{"formula": "bare diamond(100), with symmetric dimers (2×1)", "case": "O atom (bonded to C, and to C of the surface) of intact adsorbed acetic acid, adsorbate coverage of 0.99 per nm²", "xc": "PBEsol ΔSCF on r2SCAN+rVV10 geometries", "remark": "not checked against measurements; a lower magnetic state wasn't used; at best metastable, as a reacted form is lower", "core-level O 1s binding-energy shift (relative to O bonded to C in gaseous AcOH) [eV]": -0.93}
{"formula": "amorphous In-Ga-Zn-O (In:Ga:Zn = 10:1:1)", "case": "O atom (neighbours Ga at 1.90 Å (which has 4 O), In at 2.15 Å (5 O), In at 2.17 Å (5 O)), melt-quench model no. 7, without defects", "xc": "HSE06 ΔSCF on r2SCAN geometries", "remark": "not checked against measurements; a learned potential made the glass", "core-level O 1s binding-energy shift (relative to its element's mean in the defect-free film) [eV]": 0.20}
{"formula": "amorphous In-Ga-Zn oxide (In:Ga:Zn = 1:1:2)", "case": "O atom (neighbours Ga at 1.93 Å (which has 3 O), Zn at 1.96 Å (4 O), In at 2.13 Å (5 O), Zn at 2.25 Å (5 O); 3.06 Å from the defect) at an O vacancy (charge 0; the missing O was bonded to 2 Ga and 1 Zn; nearest metals Ga at 1.5 Å, Ga at 1.7 Å, Zn at 2.0 Å, Zn at 3.5 Å and Ga at 3.6 Å)", "xc": "HSE06 ΔSCF on r2SCAN geometries", "remark": "not checked against measurements; a learned potential made the glass", "core-level O 1s binding-energy shift (relative to its element's mean in the defect-free film) [eV]": -0.18}
{"formula": "amorphous In-Ga-Zn oxide (In:Ga:Zn = 1:2:1)", "case": "O atom (neighbours Ga at 1.83 Å (which has 4 O), Ga at 1.90 Å (5 O), Zn at 2.02 Å (3 O); 3.66 Å from the defect) at an O vacancy holding one H (charge -1; as H on metal; the missing O was bonded to 1 In, 1 Ga and 1 Zn; nearest metals Ga at 1.8 Å, Zn at 2.1 Å, In at 2.6 Å, Zn at 3.0 Å and Ga at 3.2 Å)", "xc": "HSE06 ΔSCF on r2SCAN geometries", "remark": "not checked against measurements; a learned potential made the glass; it may ionize in a larger cell; metals trap two of the electrons, and in HSE06 such forms are almost never as stable as charge +1; without the cell's charged background, about 0.2 eV higher per unit of positive charge", "core-level O 1s binding-energy shift (relative to its element's mean in the defect-free film) [eV]": -1.02}
{"formula": "quartz (O₂Si)", "sg": "P3₂21, no. 154", "case": "interstitial potassium adjacent to silicon-site zirconium (Kᵢ–Zr_Si), charge +1, atom: O with 1 Si at 1.61 Å, 1 Zr at 1.96 Å and 1 K at 2.96 Å, 2.0 Å from the defect", "xc": "PBEsol ΔSCF on r2SCAN geometries", "remark": "such values missed their lab check", "core-level O 1s binding-energy shift (relative to the perfect crystal) [eV]": -0.10}
{"formula": "amorphous In-Ga-Zn oxide (In:Ga:Zn = 5:1:6)", "case": "O atom (neighbours Ga at 1.94 Å (which has 5 O), In at 2.04 Å (6 O), In at 2.09 Å (5 O); 2.55 Å from the defect) at interstitial H (charge -1; as H on metal; nearest metals In at 1.8 Å, In at 1.9 Å, In at 2.8 Å, Ga at 3.1 Å and In at 3.5 Å)", "xc": "r2SCAN ΔSCF", "remark": "not checked against measurements; a learned potential made the glass; usually not the lowest form at this charge; includes a lasting rearrangement of the glass; without the cell's charged background, about 0.2 eV higher per unit of positive charge", "core-level O 1s binding-energy shift (relative to its element's mean in the defect-free film) [eV]": -0.77}
{"formula": "a-Al₂O₃ on a-InGaZn₄O₇", "case": "added O atom (bonded to 2 Al at 1.75 to 1.83 Å and 1 In at 2.29 Å; 1.4 Å into the amorphous Al2O3 from the interface) at interstitial O (charge 0; 1.4 Å into the amorphous Al2O3 from the interface) in a stack", "xc": "HSE06 ΔSCF", "remark": "atoms' shifts narrowly missed their lab check; one small model of the interface; includes a wider rearrangement of the stack; atoms move off their sites", "core-level O 1s binding-energy shift (relative to the mean line inside the amorphous Al2O3 without the defect) [eV]": -0.19}
{"formula": "structural model 3 of SiO₂ on (001)-oriented Si", "case": "O atom (bonded to 2 Si at 1.61 to 1.62 Å with an angle of 155°; 4.1 Å from the defect's centre; 0.3 Å into the amorphous SiO2 from the interface) at a Si vacancy with added 3 H (charge 0; spin moment 1 μB; 3.3 Å into the Si from the interface) in a stack", "xc": "r2SCAN ΔSCF on HSE06 geometries", "remark": "atoms' shifts narrowly missed their lab check; one small model of the interface; the mean of any spin-split line", "core-level O 1s binding-energy shift (relative to the same atom without the defect) [eV]": 0.02}
{"formula": "amorphous In-Zn mixed oxide with a molar In-to-Zn ratio of 5:1", "case": "O atom (neighbours In at 2.05 Å (which has 5 O), In at 2.06 Å (5 O), In at 2.13 Å (6 O)), melt-quench model no. 3, without defects", "xc": "LAK ΔSCF on r2SCAN geometries", "remark": "not checked against measurements; a learned potential made the glass", "core-level O 1s binding-energy shift (relative to its element's mean in the defect-free film) [eV]": -0.33}
{"formula": "InGaZnO₄ (amorphous, quench rate = 270 K/ps)", "case": "O atom (of a hydroxyl; neighbours Zn at 2.04 Å (which has 4 O), In at 2.15 Å (5 O), In at 2.28 Å (4 O); H at 1.005 Å; 1.01 Å from the defect) at interstitial H (charge -1; as a hydroxyl; nearest metals In at 2.4 Å, In at 2.6 Å, Zn at 2.6 Å, Zn at 2.8 Å and Ga at 2.9 Å)", "xc": "r2SCAN ΔSCF", "remark": "a learned potential made the glass; it may ionize in a larger cell; metals trap two of the electrons, and in HSE06 such forms are almost never as stable as charge +1; includes a lasting rearrangement of the glass; without the cell's charged background, about 0.2 eV higher per unit of positive charge", "core-level O 1s binding-energy shift (relative to its element's mean in the defect-free film) [eV]": 0.89}
{"formula": "a-HfO₂ on a-InGaZnO₄", "case": "O atom (bonded to 3 Hf at 2.04 to 2.13 Å; 2.7 Å from the defect's centre; 1.7 Å into the amorphous HfO2 from the interface) at an O vacancy with added H (charge +3; 2.7 Å into the amorphous HfO2 from the interface) in a stack", "xc": "PBEsol ΔSCF on HSE06 geometries", "remark": "atoms' shifts narrowly missed their lab check; one small model of the interface; includes a wider rearrangement of the stack; atoms move off their sites; the passivant doesn't stay bonded at the defect", "core-level O 1s binding-energy shift (relative to the mean line inside the amorphous HfO2 without the defect) [eV]": 0.75, "initial-state part of the O 1s shift (relative to the mean line inside the amorphous HfO2 without the defect) [eV]": 0.72, "final-state (screening) part of the O 1s shift (relative to the mean line inside the amorphous HfO2 without the defect) [eV]": 0.03}
{"formula": "anatase O₂Ti", "case": "titanium-site yttrium adjacent to titanium-site aluminum (YTi–AlTi), charge -2, atom: O with 1 Ti at 1.82 Å, 1 Al at 1.85 Å and 1 Y at 2.10 Å, 1.9 Å from the defect", "xc": "r2SCAN ΔSCF", "remark": "such values missed their lab check", "core-level O 1s binding-energy shift (relative to the perfect crystal) [eV]": -0.31, "initial-state part of the O 1s shift (relative to the perfect crystal) [eV]": -0.79, "final-state (screening) part of the O 1s shift (relative to the perfect crystal) [eV]": 0.48}
{"formula": "amorphous In-Zn mixed oxide with a molar In-to-Zn ratio of 1:3", "case": "O atom (neighbours Zn at 1.86 Å (which has 3 O), Zn at 1.95 Å (4 O), Zn at 2.02 Å (4 O), Zn at 2.12 Å (5 O); 2.69 Å from the defect) at an O vacancy (charge +2; the missing O was bonded to 1 In and 3 Zn; nearest metals Zn at 2.2 Å, Zn at 2.4 Å, Zn at 2.4 Å, In at 2.6 Å and Zn at 3.1 Å)", "xc": "LAK ΔSCF on r2SCAN geometries", "remark": "not checked against measurements; a learned potential made the glass; without the cell's charged background, about 0.2 eV higher per unit of positive charge", "core-level O 1s binding-energy shift (relative to its element's mean in the defect-free film) [eV]": 0.11}
{"formula": "a-Al₂O₃ on a-In₃GaZn₂O₈", "case": "O atom (bonded to 2 Al at 1.84 to 2.01 Å and 2 In at 2.06 to 2.29 Å; 4.4 Å from the defect's centre; 0.6 Å into the amorphous In3GaZn2O8 from the interface) at an O vacancy (charge +2; 1.2 Å into the amorphous Al2O3 from the interface) in a stack", "xc": "PBEsol ΔSCF on HSE06 geometries", "remark": "atoms' shifts narrowly missed their lab check; one small model of the interface; includes a wider rearrangement of the stack", "core-level O 1s binding-energy shift (relative to the same atom without the defect) [eV]": 1.17, "initial-state part of the O 1s shift (relative to the same atom without the defect) [eV]": 0.98, "final-state (screening) part of the O 1s shift (relative to the same atom without the defect) [eV]": 0.19}
{"formula": "amorphous In-Ga-Zn-O (In:Ga:Zn = 1:3:2)", "case": "O atom (of a hydroxyl; neighbours Ga at 2.00 Å (which has 5 O), In at 2.38 Å (6 O); H at 0.966 Å; 0.97 Å from the defect) at interstitial H (charge -1; as a hydroxyl; nearest metals Ga at 2.4 Å, Ga at 2.7 Å, Ga at 2.7 Å, In at 2.7 Å and In at 2.8 Å)", "xc": "HSE06 ΔSCF on r2SCAN geometries", "remark": "a learned potential made the glass; metals trap two of the electrons, and in HSE06 such forms are almost never as stable as charge +1; without the cell's charged background, about 0.2 eV higher per unit of positive charge", "core-level O 1s binding-energy shift (relative to its element's mean in the defect-free film) [eV]": 0.41}
{"formula": "hydroxylated monoclinic HfO₂(-111) surface (2.3 terminal OH/nm², 2.3 bridging OH/nm²)", "case": "O atom (bonded to C, and to Hf of the surface; O-C 1.27 Å, O-surface Hf 2.26 Å) of intact adsorbed Co(CO)3(NO), adsorbate coverage of 0.76 per nm²", "xc": "PBEsol ΔSCF on r2SCAN+rVV10 geometries", "remark": "not checked against measurements; a bond of the surface opens", "core-level O 1s binding-energy shift (relative to O bonded to C in gaseous Co(CO)3(NO)) [eV]": -3.46}
{"formula": "amorphous In-Ga-Zn oxide (In:Ga:Zn = 2:3:1)", "case": "O atom (neighbours Ga at 1.89 Å (which has 4 O), Ga at 1.97 Å (4 O), In at 2.20 Å (5 O); 1.97 Å from the defect) at an O vacancy (charge +2; the missing O was bonded to 1 In and 2 Ga; nearest metals Ga at 2.0 Å, In at 2.0 Å, Ga at 3.0 Å, Ga at 3.1 Å and Ga at 3.5 Å)", "xc": "HSE06 ΔSCF on r2SCAN geometries", "remark": "not checked against measurements; a learned potential made the glass; without the cell's charged background, about 0.2 eV higher per unit of positive charge", "core-level O 1s binding-energy shift (relative to its element's mean in the defect-free film) [eV]": 0.70}
{"formula": "amorphous In-Zn oxide (In:Zn = 2:1)", "case": "O atom (neighbours Zn at 1.92 Å (which has 4 O), In at 2.05 Å (5 O), In at 2.12 Å (5 O); 2.5 Å from the defect) at an O vacancy (charge +2; the missing O was bonded to 3 In and 1 Zn; nearest metals In at 2.3 Å, In at 2.5 Å, In at 2.6 Å, In at 2.8 Å and Zn at 2.9 Å)", "xc": "LAK ΔSCF on r2SCAN geometries", "remark": "not checked against measurements; a learned potential made the glass; includes a lasting rearrangement of the glass; without the cell's charged background, about 0.2 eV higher per unit of positive charge", "core-level O 1s binding-energy shift (relative to its element's mean in the defect-free film) [eV]": -0.30}
{"formula": "monoclinic-phase (001) HfO₂ on top of a-SiO₂", "case": "O atom (bonded to 1 Si at 1.60 Å and 2 Hf at 2.24 to 2.27 Å; 3.6 Å from the defect's centre; at the interface) at interstitial H (charge +1; 3.3 Å into the amorphous SiO2 from the interface) in a stack", "xc": "HSE06 ΔSCF", "remark": "atoms' shifts narrowly missed their lab check; one small model of the interface", "core-level O 1s binding-energy shift (relative to the mean line inside the monoclinic HfO2 without the defect) [eV]": 1.88}
{"formula": "amorphous Ga-Zn oxide (Ga:Zn = 2:1)", "case": "O atom (neighbours Ga at 1.82 Å (which has 5 O), Ga at 1.82 Å (4 O), Zn at 1.98 Å (4 O); 2.67 Å from the defect) at interstitial H (charge -1; as H on metal; nearest metals Ga at 1.5 Å, Zn at 2.4 Å, Ga at 2.5 Å, Ga at 2.9 Å and Ga at 3.3 Å)", "xc": "r2SCAN ΔSCF", "remark": "not checked against measurements; a learned potential made the glass; usually not the lowest form at this charge; without the cell's charged background, about 0.2 eV higher per unit of positive charge", "core-level O 1s binding-energy shift (relative to its element's mean in the defect-free film) [eV]": -0.20}
{"formula": "amorphous In-Zn oxide (In:Zn = 1:2)", "case": "hydroxyl's O at interstitial H (charge -1; with two electrons trapped on metals)", "xc": "HSE06 ΔSCF on r2SCAN geometries", "remark": "a learned potential made the glass; without the cell's charged background, about 0.2 eV higher per unit of positive charge; most sites may ionize in a larger cell; most sites include a lasting rearrangement of the glass; most sites are probably less stable than at charge +1", "core-level O 1s binding-energy shift (relative to its element's mean in the defect-free film, mean over the 3 sites where it's bonded to 2 Zn) [eV]": 0.85, "core-level O 1s binding-energy shift (relative to its element's mean in the defect-free film, mean over the 7 sites where it's bonded to 3 Zn) [eV]": 1.66}
{"formula": "Al2O3 on 4H-SiC(0001)", "case": "O atom (bonded to 1 Si at 1.67 Å and 1 Al at 1.77 Å with an angle of 127°; 2.3 Å from the defect's centre; 0.9 Å into the amorphous Al2O3 from the interface at the Si face (0001) of 4H-SiC) at an O vacancy (charge +2; 2.9 Å into the amorphous Al2O3 from the interface at the Si face (0001) of 4H-SiC) in a stack", "xc": "PBEsol ΔSCF on HSE06 geometries", "remark": "atoms' shifts narrowly missed their lab check; one small model of the interface; includes a wider rearrangement of the stack; atoms move off their sites", "core-level O 1s binding-energy shift (relative to the mean line inside the amorphous Al2O3 without the defect) [eV]": -0.53, "initial-state part of the O 1s shift (relative to the mean line inside the amorphous Al2O3 without the defect) [eV]": 0.01, "final-state (screening) part of the O 1s shift (relative to the mean line inside the amorphous Al2O3 without the defect) [eV]": -0.54}
{"formula": "nitrided SiO₂ film on the polar 4H-SiC surfaces", "case": "O atom (bonded to 1 C at 1.42 Å and 1 Si at 1.62 Å with an angle of 138°; 3.0 Å from the defect's centre; 0.6 Å into the amorphous SiO2 from the interface at the C face (000-1) of 4H-SiC) at interstitial H (charge +1; 0.2 Å into the amorphous SiO2 from the interface at the C face (000-1) of 4H-SiC) in a stack", "xc": "r2SCAN ΔSCF on HSE06 geometries", "remark": "atoms' shifts narrowly missed their lab check; one small model of the interface", "core-level O 1s binding-energy shift (relative to the same atom without the defect) [eV]": 0.50}
{"formula": "amorphous Ga-Zn oxide (Ga:Zn = 5:1)", "case": "O atom (neighbours Ga at 1.87 Å (which has 4 O), Ga at 1.88 Å (5 O), Ga at 1.89 Å (4 O); 2.45 Å from the defect) at an O vacancy (charge 0; the missing O was bonded to 2 Ga and 1 Zn; nearest metals Ga at 1.3 Å, Zn at 1.8 Å, Ga at 2.4 Å, Ga at 2.9 Å and Zn at 3.5 Å)", "xc": "LAK ΔSCF on r2SCAN geometries", "remark": "not checked against measurements; a learned potential made the glass", "core-level O 1s binding-energy shift (relative to its element's mean in the defect-free film) [eV]": 0.33}